r2SCAN + spin-orbit coupling predicts that Rb₂NaMnO₄ (P2₁/m, No. 11) has a Mn orbital moment for magnetization along [1 0 0.11] of -0.021 μ_B.
r2SCAN+U predicts that HoCu₃Fe₄O₁₂ (Im3̄, No. 204) (at 300 K) has a 4ph percentage of the scattering rate of heat-carrying modes of 13 and a tunnelling contribution as a percentage of thermal conductivity of 27.
r2SCAN shifted to the HSE06 gap + spin-orbit coupling gives BiSbOS2 (P4/nmm) a refractive index n (λ = 589 nm) of 3.06.
r²SCAN predicts that YCu₇O₁₂ (Im3̄, No. 204) (at 300 K) has a lattice thermal conductivity of 13 W/(m·K), a lattice thermal conductivity at a crystallite size of 100 nm of 6.5 W/(m·K) and a lattice component of thermal diffusivity of 3.8 mm²/s.
r²SCAN predicts that KAu(IO3)4 (C2) has a root mean square displacement (RMSD) of I along the crystallographic a axis at 298 K of 0.102 Å, a u_rms(I) along b at 298 K of 0.119 Å, an rms vibrational amplitude of iodine in the c direction at 298 K of 0.105 Å, a root mean square displacement (RMSD) of O along the crystallographic a axis at 298 K of 0.137 Å, a u_rms(O) along b at 298 K of 0.144 Å and an rms vibrational amplitude of oxygen in the c direction at 298 K of 0.143 Å.
r²SCAN predicts that Li₂WO₃(TeO₃) (P2₁/c, No. 14) has a polaron-renormalised hole mass of 5.4 m0.
r2SCAN with HSE06 band edges gives La on Ba's site in Ba2TmNbO6 (Fm-3m) (remark: further charges may be stable; 4f levels left out) a charge-state transition level (0/+) under the CBM of 0.39 eV.
r²SCAN predicts that YBiCr₂O₆ (R3, No. 146) has a Curie temperature of 95 K, a mean-field ordering temperature of 141 K, a Weiss temperature of -149 K and a magnon bandwidth W of 26 meV.
r2SCAN+rVV10 with HSE06 band edges gives the R3̄m Bi₂Te₂Se (0001)/P2₁/m HfSe₃ (001) heterojunction (remark: this method missed its lab check) a VBO (Bi₂Te₂Se relative to HfSe₃) of 0.28 eV and a CBO (Bi₂Te₂Se relative to HfSe₃) of -0.29 eV.
r2SCAN with HSE06 band edges gives P on O's site in bixbyite In2O3 (Ia-3) (in the growth that favours it most) (remark: further charges may be stable) an E_f(q = +3, EF = E_VBM) of -2.91 eV and an E_f(q = +1, EF = E_VBM) of 1.36 eV.
r2SCAN+rVV10 predicts that Ir-193 Mossbauer data on Y₃IrI₃ (P2₁/m, No. 11) has a quadrupole splitting ΔEQ of Ir of -3.21 mm/s, an Ir-site Vzz of -20.4 ×10²¹ V/m² and an electric field gradient asymmetry η at the iridium nucleus of 0.36.
r2SCAN+rVV10 predicts that Au-197 Mossbauer data on Cs₆Au₂OBr₂ (C2/m, No. 12) has a quadrupole splitting ΔEQ of Au of -0.23 mm/s, an Au-site Vzz of -2.11 ×10²¹ V/m² and an electric field gradient asymmetry η at the gold nucleus of 0.22.
r2SCAN + spin-orbit coupling gives electrons in ZnS (P3m1) a (PF/τ)_max (300 K) of 1.8 ×10¹⁰ W/(m K² s), a (PF/τ)_max (600 K) of 4.6 ×10¹⁰ W/(m K² s) and a (PF/τ)_max (900 K) of 7.9 ×10¹⁰ W/(m K² s).
r²SCAN predicts that MoRh6Ir2 (C2/m) has an Ir quadrupolar coupling magnitude of 47.0 MHz and a highest ν_NQR(Ir) of 24.2 MHz.
r2SCAN with HSE06 band edges gives the W_Sb defect in ScGeSbO₆ (P4₂nm, No. 102) a charge-state transition level (0/+) referenced to the VBM of 2.93 eV and a charge-state transition level (0/+) under the CBM of 0.86 eV.
r²SCAN gives Sr₃CaGa₂ (Immm, No. 71) a Ca-site Vzz of 3.49 ×10²¹ V/m², an electric field gradient asymmetry η at the calcium nucleus of 0.47, a Ca quadrupolar coupling magnitude of 3.45 MHz, a highest ν_NQR(Ca) of 0.722 MHz and an electric field gradient asymmetry η at the gallium nucleus of 0.50.